When ZnS (F-43m) (shear plane (111), shear direction [11-2], remaining stresses zero) is calculated with DFT-r2SCAN, the shear-induced dilatation at 21% shear strain is -1.4 %, the shear-induced dilatation at 24.5% shear strain is -1.8 %, the shear-induced dilatation at 28% shear strain is -2.4 %, the shear-induced dilatation at 31.5% shear strain is -3.1 %, the shear-induced dilatation at 35% shear strain is -3.8 % and the shear-induced dilatation at 38.5% shear strain is -4.5 %.

We ran rev-vdW-DF2 on a 6-layer stack of BN in Ab Bc Ab Ca Ab Bc stacking (bottom-up stacking notation, uppercase anions) (remark: not checked against measurements) and found that its vacuum-aligned VBM (upper-side vacuum) is -5.814 eV and its CB edge position vs. top vacuum level is -1.651 eV.

When the recoil ejection of Mg from the surface of bare MgO(100) (kick 25° from the outward normal at a random open azimuth to the Mg atom, which has 5 Mg-O bonds to the surface and lies 0.04 Å below the highest atom, 1.41 nm² cell at 0 K, one trajectory after a recoil of 16.2 eV) is calculated with r²SCAN molecular dynamics, the attractive force drawing Mg back to the surface after 49.93 fs is 2.03 eV/Å, the attractive force drawing Mg back to the surface after 64.07 fs is 1.35 eV/Å, the attractive force drawing Mg back to the surface after 80.22 fs is 0.83 eV/Å and the attractive force drawing Mg back to the surface after 102.54 fs is 0.19 eV/Å.

When B migration by the interstitial mechanism in Ti2N (P42/mnm) (in the fastest direction, along [001]) is calculated with PBEsol + harmonic transition-state theory on rescaled r²SCAN geometries and vibrations (remark: not checked against measurements; one saddle of the network is mostly a move of host atoms, with an assumed prefactor), the log10 of the diffusion coefficient in m²/s at 100 °C is -14.0, the log10 of the diffusion coefficient in m²/s at 400 °C is -10.7, the log10 of the diffusion coefficient in m²/s at 800 °C is -9.3, the Arrhenius activation energy E_a of diffusion at 400 °C is 0.53 eV and the common logarithm of the diffusion frequency factor D₀ in m²/s at 400 °C is -6.8.

We ran r²SCAN-D4/SMD//B3LYP-D4 on the aqueous cleavage of the Ta-O bond of TaO(OH)2-OTaO(OH)2 (a cluster model of Ta2O5) by HF2⁻ (2 further explicit waters, etchant at 1 mol/L, a path on which the metal first binds the new group) (remark: this method missed its lab check; the change with temperature is unreliable; the metal has fewer neighbors than in many solids, so may react far more easily than its film; the metal may hold too few waters; ωB97M-V's barriers on metals are below measured ones; forms with a further bridge, which can be much lower, were left out) and found that its log10 k (Eyring, per bond, k in s⁻¹, 80 °C, 1 M etchant) is 2.9.

We ran DFT-HSE06 on C on O's site next to Si on Hf's site in HfO2 (Pca21) (charge -1, spin 1/2, on the O site with 4 Hf at a mean 2.18 Å, about C1 symmetry, nucleus: Si with 3 O at 1.68 to 1.74 Å and 1 C at 1.86 Å, part of the defect, 1.86 Å from the atom with the most spin) (remark: this charge is never the stable one; the electron may be partly the host's own) and found that its Voronoi atomic spin population ρ is 0.002 electrons, its PAW-sphere s spin population of the atom is -0.005 electrons, its N_p↑ − N_p↓ in the atom's PAW sphere is -0.004 electrons and its d contribution to the site's PAW-sphere spin magnetisation is 0.004 electrons.

When Hf0.5Zr0.5O2:(Sc,V) in the polar Pca2₁ phase, on 9.38% and 9.38% of cation sites respectively (zero stress, single Hf13Zr13Sc3V3O64 SQS, homogeneous polarization switching via the tetragonal phase) is calculated with r²SCAN+rVV10 (remark: not checked against measurements), the activation barrier for ferroelectric switching is 37.1 meV per formula unit, the ΔE between final and initial polarization states, E_final − E_initial, with dopants kept on their original sites is -0.9 meV per formula unit and the half the switched polarization along c is 44.0 μC/cm2.

When interstitial H in amorphous In-Ga-Zn oxide (In:Ga:Zn = 10:1:1) (177-atom sample no. 6) is calculated with HSE06 + transition-state theory with r²SCAN prefactors (remark: a learned potential made the glass; the activation energy is too high, to judge by measurements), the log₁₀ D_q (cm² s⁻¹), q = +1, at 100 °C is -16.8, the log₁₀ D_q (cm² s⁻¹), q = +1, at 200 °C is -13.5, the log₁₀ D_q (cm² s⁻¹), q = +1, at 300 °C is -11.5 and the log₁₀ D_q (cm² s⁻¹), q = +1, at 400 °C is -10.0.

When the reaction O-InEt2* + O3 → O-InEt(OOOEt)* (oxidant's insertion; following O-H* + InEt3 → O-InEt2* + C2H6; the grafted In is bonded to one O and one OH of the surface) on α-cristobalite SiO2(101) terminated by 4.9 non-geminal single silanol groups per nm² (1.63 nm² surface cell) is calculated with RPBE//r²SCAN+rVV10 (remark: not checked against measurements; an electron probably moves on adsorption; the surface has already gained unpaired spins), the energy of adsorption before reaction, with negative values for bound states is -0.41 eV.

When V_O–N complex near the a-HfO2/a-SiO2 interface (2.7 Å into the a-HfO2 from interface 1) is calculated with HISS (remark: one site in one model; shallow levels aren't counted; the passivant doesn't stay bonded at the defect; the defect moves or rebonds away from this site; includes a wider rearrangement of the stack; a more oxidized form may be more stable), the equilibrium trap charge state with E_F at E_v of a-HfO2 is 5 e and the most stable charge state when E_F lies at the CBM of a-HfO2 is -1 e.

When SiMe4 adsorbed on bare β-Si3N4(0001) (coverage 0.67 per nm², reacted: split into SiC4H9 (on Si) and 3 × H (on N), 3 C-H bonds opened) is calculated with rev-vdW-DF2//r²SCAN+rVV10 (remark: not checked against measurements; the surface is metastable, as it has a lower form; other products may be lower), the energy of reactive adsorption from the gas phase, negative for exothermic adsorption is -7.15 eV.

When HCl-mediated Ge–O bond scission in the SiGe model cluster GeH(SiH3)2-OH in water (reactants plus 3 explicit H2O, preformed etchant complex conc. 1 M, associative mechanism) is calculated with B3LYP-D4/C-PCM (remark: this method missed its lab check), the free energy difference at 25 °C between the two points that fix the ωB97M-V barrier (upper minus lower) is 20.4 kJ mol⁻¹.

When the gas-phase activation of H2S by Ir(acac)(CO)2 to give the oxidative-addition product IrH(acac)(SH)(CO)2 (acac: acetylacetonate) is calculated with ωB97X-D3(BJ), the entropy change of the reaction at 298 K and 1 bar is -145.4 J/(mol K) and the change in zero-point energy on reaction is 8.5 kJ mol⁻¹.

When Ni impurity at the fcc-Cu Σ13(431)[-111] STGB (one solute per 0.98 nm² of boundary area) is calculated with DFT-r2SCAN (remark: not checked against measurements), the ΔE_seg,FS from substitutional bulk Cu, minimum-energy site on either fracture surface, negative if bound is 0.01 eV.

We ran ωB97X-D3(BJ) on the gas-phase ligand exchange SiH(N(CH3)2)3 + AlCl3 → SiCl(N(CH3)2)3 + AlHCl2 and found that its r(Si–Cl) for the bond formed in the first product is 2.09 Å, its Mayer bond order (MBO) of the newly formed Si–Cl bond in the first product is 1.10, its q_Hirshfeld(Si) in product 1 is 0.44 e, its d(Al–H) of the new bond in the second product is 1.56 Å, its BO_Mayer(Al–H) of the new bond in product 2 is 0.96 and its q_Hirshfeld(Al) in product 2 is 0.54 e.

We ran rev-vdW-DF2 on Ni-doped Ru(10-11) (one substitutional dopant, site 2.3 Å below the surface) and found that its z(Ni) − z(top atoms of clean surface) is -2.32 Å, its off-center displacement of Ni is 0.05 Å, its d_min(Ni–Ru) is 2.53 Å, its net Bader charge of Ni is 0.04 e and its Δr_max (host atoms) is 0.05 Å.

When SiH3N(CH3)2 adsorbed on Si-terminated TaSi2(10-12) precovered with 6.5 I per nm² (1.53 nm² cell) is calculated with r²SCAN+rVV10//rev-vdW-DF2 (remark: the same calculation in rev-vdW-DF2 missed its lab check on clean surfaces; the surface itself rearranges; an adsorbed state may be short-lived; it may split as it lands; the search may have missed a lower arrangement of the layer; it binds differently on the clean surface), the change in adsorption energy relative to the clean surface (positive = weaker binding) is 1.36 eV.

We ran rev-vdW-DF2 on the bond scission of adsorbed CF2C(O)CC(CF3)O that gives CF3C(O)CC(CF)O* and F* on rhodium (100) (remark: not checked against measurements) and found that its reaction energy with each species adsorbed separately is -0.70 eV.

We ran PBEsol ΔSCF on HSE06 geometries on a Si atom (bonded to 2 O at 1.62 to 1.63 Å and 2 N at 1.67 to 1.92 Å; 2.5 Å from the defect's centre; 1.7 Å into the amorphous SiO2 from the interface at the Si face (0001) of 4H-SiC) at an O vacancy (charge +2; 3.9 Å into the amorphous SiO2 from the interface at the Si face (0001) of 4H-SiC) in a stack of nitrided SiO2 on the polar faces of 4H-SiC (remark: atoms' shifts narrowly missed their lab check; one small model of the interface; the frozen core made Si's shifts 12% too large in test molecules) and found that its Si 2p chemical shift due to final-state effects, relative to the same atom in the defect-free system is -0.32 eV.

We ran r²SCAN+rVV10 on Cl-covered Ta(110) at a coverage of 6.5 Cl atoms/nm², starting from the clean surface (0.92 nm² surface cell) and found that its number of back bonds broken in the simulation cell is 0.

We ran rev-vdW-DF2 on K_ad on free-standing ML GaSe (remark: depends on the cell's size; its spin or shape changed in this method; not checked against measurements) and found that its binding energy of the free neutral atom to the sheet (positive if bound) is 1.52 eV.

When B on Ga's site next to a vacancy of Ga in zinc-blende GaSb (F-43m) (in the lowest form on its migration path) is calculated with DFT-r2SCAN (remark: not checked against measurements), the lowest principal value of the elastic dipole tensor for q = -3, E_F = E_VBM (positive = expansive) is -15.4 eV, the intermediate principal double-force moment of the defect (elastic dipole, positive = expansive), charge -3, Fermi level at the top of the valence band is -15.1 eV and the largest principal elastic dipole component, q = -3, Fermi level referenced to and set at the VBM (positive sign for lattice dilation) is -13.1 eV.

We ran r²SCAN on HSE06 geometries on Mg replacing Al complexed with C replacing Al (Mg_{Al}–C_{Al}) in alpha-Al2O3 (charge -1, spin 1/2, about C1 symmetry, nucleus: Al with 6 O at 1.82 to 2.12 Å, 3.18 Å from the atom with the most spin) and found that its aluminum-27 nuclear quadrupole coupling eQV_zz/h is 5.23 MHz and its Voronoi atomic spin population ρ is 0.010 electrons.

We ran RPBE//rev-vdW-DF2 on HCOOH* on PF3-precovered Ir(111), 2.9 PF3 nm⁻² (surface cell area 1.03 nm²) (remark: the same calculation in rev-vdW-DF2 missed its lab check on clean surfaces) and found that its E_ads (negative if bound) is 0.02 eV and its change in adsorption energy relative to the clean surface (positive = weaker binding) is 0.08 eV.